Computed values

With transition-state theory on optB88-vdW//r2SCAN+rVV10, we obtain for the reaction O-H* + HfCl4 → O-HfCl3* + HCl at a full inhibitor layer of butanethiol (bound by BuSH → C4H9S* + H*; 0.7 per nm²) on a-SiO₂ in the dried state (surface concentration of free OH: 1.4/nm²) with Si sites that are strained and exposed (1.45 nm² cell, gas at 10 Pa) (remark: not checked against measurements; one patch of a glass that a learned potential made; the slab has a lower form; with estimated vibrations) a log10 of the net rate per site in s⁻¹ at 150 °C, ignoring competing reactions of 3.5, a log10 of the net rate per site in s⁻¹ at 250 °C, ignoring competing reactions of 2.8 and a log10 of the net rate per site in s⁻¹ at 350 °C, ignoring competing reactions of 2.3. Calculations on the reaction N-H* + Mo(MeCp)(CO)2(NO) → N-Mo(CO)2(NO)* + MeCpH (Mo(MeCp)(CO)2(NO) = dicarbonyl(methylcyclopentadienyl)(nitrosyl)molybdenum) at a full inhibitor layer of acetylacetone (enol) (bound by Hacac + NH2* → C5H7O2* + NH3; 3.4 per nm²), less one molecule per cell, on a-Si₃N₄ with 4.3 NH₂/nm² and 4.3 NH/nm² (1.16 nm² cell, gas at 10 Pa) with transition-state theory on rev-vdW-DF2//r2SCAN+rVV10 (remark: not checked against measurements; an unconfirmed saddle; its edge-sharing tetrahedra may be unusually reactive; one patch of a glass that a learned potential made; the separated products may be too high; the slab has a lower form; with estimated vibrations) yield a log10 of the net rate per site in s⁻¹ at 150 °C, ignoring competing reactions of -24.7, a log10 of the net rate per site in s⁻¹ at 250 °C, ignoring competing reactions of -20.4 and a log10 of the net rate per site in s⁻¹ at 350 °C, ignoring competing reactions of -17.5. Calculations on the reaction [C2H3O2]* + Mo(cht)(CO)3 → [C2H3O2]Mo(cht)(CO)2* + CO (Mo(cht)(CO)3 = tricarbonyl(cycloheptatriene)molybdenum) at a full inhibitor layer of acetic acid (bound by AcOH + OH* → C2H3O2* + H2O; 5.4 per nm²) on amorphous Al₂O₃ surface with an OH density of 7.2 nm⁻² (1.11 nm² cell, gas at 10 Pa) with transition-state theory on rev-vdW-DF2//r2SCAN+rVV10 (remark: not checked against measurements; an unconfirmed saddle; one patch of a glass that a learned potential made; the reference layer relaxed to a lower form; the slab has a lower form; with estimated vibrations) yield a log10 of the net rate per site in s⁻¹ at 150 °C, ignoring competing reactions of -14.1, a log10 of the net rate per site in s⁻¹ at 250 °C, ignoring competing reactions of -11.6 and a log10 of the net rate per site in s⁻¹ at 350 °C, ignoring competing reactions of -9.8. With transition-state theory on ωB97M-V//r2SCAN+rVV10, we obtain for the reaction Si-H* + SiMe3(NMe2) → Si-SiMe3* + HNMe2 (SiMe3(NMe2) = (dimethylamino)trimethylsilane) on Si(100)-(2×1), with one OH and one H on each dimer, and every OH on the same side of the row (1.18 nm² cell, gas at 10 Pa) (remark: r2SCAN+rVV10 missed its lab check on sticking probabilities; with estimated vibrations) a log10 of the net rate per site in s⁻¹ at 150 °C, ignoring competing reactions of -12.6, a log10 of the net rate per site in s⁻¹ at 250 °C, ignoring competing reactions of -10.6, a log10 of the net rate per site in s⁻¹ at 350 °C, ignoring competing reactions of -9.3 and a log10 of the net rate per site in s⁻¹ at 450 °C, ignoring competing reactions of -8.3. Calculations on the reaction [C4H9S]* + Mo(PhEt)2 → [C4H9S]Mo(PhEt)* + PhEt (Mo(PhEt)2 = bis(ethylbenzene)molybdenum) at a full inhibitor layer of butanethiol (bound by BuSH → C4H9S* + ½ H2; 5.9 per nm²) on bare Mo(110) (1.54 nm² cell, gas at 10 Pa) with transition-state theory on r2SCAN+rVV10 (remark: not checked against measurements; a structure isn't fully relaxed; from a constrained structure, not a true saddle; its electronic state is in doubt; the final products' energy is unknown; with estimated vibrations) yield a log10 of the net rate per site in s⁻¹ at 150 °C, ignoring competing reactions of -91.6, a log10 of the net rate per site in s⁻¹ at 250 °C, ignoring competing reactions of -74.5 and a log10 of the net rate per site in s⁻¹ at 350 °C, ignoring competing reactions of -62.9. With transition-state theory on r2SCAN+rVV10, we obtain for the reaction [C4H9S]* + Ru(tmm)(CO)3 → [C4H9S]Ru(tmm)(CO)2* + CO (Ru(tmm)(CO)3 = tricarbonyl(trimethylenemethane)ruthenium) at a full inhibitor layer of butanethiol (bound by BuSH + OH* → C4H9S* + H2O; 3.8 per nm²) on non-crystalline RuO₂ skin on Ru(0001) carrying 3.8 OH groups per nm² (native oxide of ruthenium, modelled) (1.57 nm² cell, gas at 10 Pa) (remark: not checked against measurements; one patch of a glass that a learned potential made; with estimated vibrations) a log10 of the net rate per site in s⁻¹ at 150 °C, ignoring competing reactions of -17.6, a log10 of the net rate per site in s⁻¹ at 250 °C, ignoring competing reactions of -14.4 and a log10 of the net rate per site in s⁻¹ at 350 °C, ignoring competing reactions of -12.3. With transition-state theory on optB88-vdW//r2SCAN+rVV10, we obtain for the reaction O-H* + MoOCl4 → O-MoCl4(OH)* on amorphous Ta₂O₅ surface with an OH density of 4.7 nm⁻² (1.27 nm² cell, gas at 10 Pa) (remark: r2SCAN+rVV10 missed its lab check on sticking probabilities; includes a surface proton's move; one patch of a glass that a learned potential made; the product can fall back, so it assumes a further step that takes 1 s; the slab has a lower form; with estimated vibrations) a log10 of the net rate per site in s⁻¹ at 150 °C, ignoring competing reactions of -8.2, a log10 of the net rate per site in s⁻¹ at 250 °C, ignoring competing reactions of -6.8, a log10 of the net rate per site in s⁻¹ at 350 °C, ignoring competing reactions of -6.7 and a log10 of the net rate per site in s⁻¹ at 450 °C, ignoring competing reactions of -7.6. With transition-state theory on rev-vdW-DF2//r2SCAN+rVV10, we obtain for the reaction RuCpEt(CO)2 → Ru(C5H5)Et(CO)* + CO* (RuCpEt(CO)2 = dicarbonyl(cyclopentadienyl)(ethyl)ruthenium) at a full inhibitor layer of bis(dimethylamino)dimethylsilane (bound by SiMe2(NMe2)2 → SiC6H17N2* + ½ H2; 1.9 per nm²) on pristine Ru(0001) (1.57 nm² cell, gas at 10 Pa) (remark: not checked against measurements; an unconfirmed saddle; the inhibitors move aside, over an unknown barrier; the product can fall back, so it assumes a further step that takes 1 s; with estimated vibrations) a log10 of the net rate per site in s⁻¹ at 150 °C, ignoring competing reactions of -14.5, a log10 of the net rate per site in s⁻¹ at 250 °C, ignoring competing reactions of -12.3 and a log10 of the net rate per site in s⁻¹ at 350 °C, ignoring competing reactions of -11.4. With transition-state theory on r2SCAN+rVV10, we obtain for the reaction [C2H3O2]* + Ru(tmm)(CO)3 → [C2H3O2]Ru(tmm)(CO)2* + CO (Ru(tmm)(CO)3 = tricarbonyl(trimethylenemethane)ruthenium) at a full inhibitor layer of acetic acid (bound by AcOH + OH* → C2H3O2* + H2O; 3.4 per nm²), less one molecule per cell, on amorphous WO3 with 4.1 OH per nm² (a model of tungsten's native oxide) (1.46 nm² cell, gas at 10 Pa) (remark: not checked against measurements; an unconfirmed saddle; one patch of a glass that a learned potential made; with estimated vibrations) a log10 of the net rate per site in s⁻¹ at 150 °C, ignoring competing reactions of -16.0, a log10 of the net rate per site in s⁻¹ at 250 °C, ignoring competing reactions of -13.1 and a log10 of the net rate per site in s⁻¹ at 350 °C, ignoring competing reactions of -11.1. With transition-state theory on optB88-vdW//r2SCAN+rVV10, we obtain for the reaction O-H* + Ru(EtCp)2 → O-Ru(EtCp)* + EtCpH (Ru(EtCp)2 = bis(ethylcyclopentadienyl)ruthenium) at a full inhibitor layer of 3-hexyne (bound by hexyne + H* → C6H11*; 2.7 per nm²), less one molecule per cell, on amorphous TiO₂ surface with an OH density of 4.1 nm⁻² (1.46 nm² cell, gas at 10 Pa) (remark: not checked against measurements; an unconfirmed saddle; one patch of a glass that a learned potential made; the separated products may be too high; with estimated vibrations) a log10 of the net rate per site in s⁻¹ at 150 °C, ignoring competing reactions of -11.7, a log10 of the net rate per site in s⁻¹ at 250 °C, ignoring competing reactions of -8.8 and a log10 of the net rate per site in s⁻¹ at 350 °C, ignoring competing reactions of -7.7. Calculations on the reaction Hf(NEtMe)4 → Hf(NEtMe)3* + NEtMe* (Hf(NEtMe)4 = tetrakis(ethylmethylamido)hafnium) at a full inhibitor layer of acetylacetone (enol) (bound by Hacac → C5H7O2* + ½ H2; 2.7 per nm²) on pristine W(110) (1.48 nm² cell, gas at 10 Pa) with transition-state theory on r2SCAN+rVV10 (remark: not checked against measurements; from a constrained structure, not a true saddle; the final products' energy is unknown; with estimated vibrations) yield a log10 of the net rate per site in s⁻¹ at 150 °C, ignoring competing reactions of -73.4, a log10 of the net rate per site in s⁻¹ at 250 °C, ignoring competing reactions of -60.7 and a log10 of the net rate per site in s⁻¹ at 350 °C, ignoring competing reactions of -52.1. With transition-state theory on r2SCAN+rVV10, we obtain for the reaction OH* + EtSH → SEt* + H2O (EtSH = ethanethiol) on amorphous HfO₂ surface with an OH density of 6.7 nm⁻² (1.19 nm² cell, gas at 10 Pa) (remark: this method missed its lab check on sticking probabilities; an approximate top, which may be no true saddle; one patch of a glass that a learned potential made) a log10 of the net rate per site in s⁻¹ at 150 °C, ignoring competing reactions of 1.5, a log10 of the net rate per site in s⁻¹ at 250 °C, ignoring competing reactions of 1.9, a log10 of the net rate per site in s⁻¹ at 350 °C, ignoring competing reactions of 2.2 and a log10 of the net rate per site in s⁻¹ at 450 °C, ignoring competing reactions of 2.4. Calculations on the reaction H2 → H* + H* on pristine Rh(111) (0.99 nm² cell, gas at 10 Pa) with transition-state theory on optB88-vdW//r2SCAN+rVV10 (remark: r2SCAN+rVV10 missed its lab check on barriers; assumes that the H is carried off; its electronic state is in doubt; no saddle was found; r2SCAN+rVV10's magnetism here may be an artefact; the adsorbed molecule has a nearly broken bond) yield a log10 of the net rate per site in s⁻¹ at 150 °C, ignoring competing reactions of 5.3, a log10 of the net rate per site in s⁻¹ at 250 °C, ignoring competing reactions of 5.2, a log10 of the net rate per site in s⁻¹ at 350 °C, ignoring competing reactions of 5.2 and a log10 of the net rate per site in s⁻¹ at 450 °C, ignoring competing reactions of 5.1. With transition-state theory on HSE06-D3(BJ)//r2SCAN+rVV10, we obtain for the reaction O-H* + butanal → O-(butanal·H)* on hydroxylated monoclinic ZrO2(-111), with 4.5 bridging OH per nm² (1.33 nm² cell, gas at 10 Pa) (remark: r2SCAN+rVV10 missed its lab check on sticking probabilities; includes a rearrangement of the surface; the product can fall back, so it assumes a further step that takes 1 s) a log10 of the net rate per site in s⁻¹ at 150 °C, ignoring competing reactions of -7.6, a log10 of the net rate per site in s⁻¹ at 250 °C, ignoring competing reactions of -8.9, a log10 of the net rate per site in s⁻¹ at 350 °C, ignoring competing reactions of -9.8 and a log10 of the net rate per site in s⁻¹ at 450 °C, ignoring competing reactions of -10.5. Calculations on the reaction [C8H17S]* + Ru(EtCp)2 → EtCp* + [C8H17S]Ru(EtCp) (Ru(EtCp)2 = bis(ethylcyclopentadienyl)ruthenium) at a full inhibitor layer of 1-octanethiol (bound by OctSH → C8H17S* + ½ H2; 6.1 per nm²) on pristine Cu(111) (1.48 nm² cell, gas at 10 Pa) with transition-state theory on optB88-vdW//r2SCAN+rVV10 (remark: not checked against measurements; an inhibitor lifts off the surface, over an unknown barrier; from a constrained structure, not a true saddle; the final products' energy is unknown; with estimated vibrations) yield a log10 of the net rate per site in s⁻¹ at 150 °C, ignoring competing reactions of -97.2, a log10 of the net rate per site in s⁻¹ at 250 °C, ignoring competing reactions of -78.8 and a log10 of the net rate per site in s⁻¹ at 350 °C, ignoring competing reactions of -66.2. With transition-state theory on rev-vdW-DF2//r2SCAN+rVV10, we obtain for the reaction HfCl4 → HfCl3* + Cl* at a full inhibitor layer of aniline (bound by aniline → C6H6N* + ½ H2; 4.5 per nm²), less one molecule per cell, on bare TiN(100) (1.78 nm² cell, gas at 10 Pa) (remark: not checked against measurements; from a constrained structure, not a true saddle; the top may be a constrained point on the way into the layer; with estimated vibrations) a log10 of the net rate per site in s⁻¹ at 150 °C, ignoring competing reactions of -0.8, a log10 of the net rate per site in s⁻¹ at 250 °C, ignoring competing reactions of -0.6 and a log10 of the net rate per site in s⁻¹ at 350 °C, ignoring competing reactions of -0.4. With transition-state theory on rev-vdW-DF2//r2SCAN+rVV10, we obtain for the reaction [C4H9S]* + MoCl5 → Cl* + [C4H9S]MoCl4 at a full inhibitor layer of butanethiol (bound by BuSH + OH* → C4H9S* + H2O; 4.1 per nm²), less one molecule per cell, on OH-terminated a-MoO₃ (4.1 OH/nm²) as a model for molybdenum native oxide (1.46 nm² cell, gas at 10 Pa) (remark: not checked against measurements; a structure isn't fully relaxed; one patch of a glass that a learned potential made; other bonds change too; with estimated vibrations) a log10 of the net rate per site in s⁻¹ at 250 °C, ignoring competing reactions of -0.8, a log10 of the net rate per site in s⁻¹ at 400 °C, ignoring competing reactions of -0.8 and a log10 of the net rate per site in s⁻¹ at 550 °C, ignoring competing reactions of -0.8.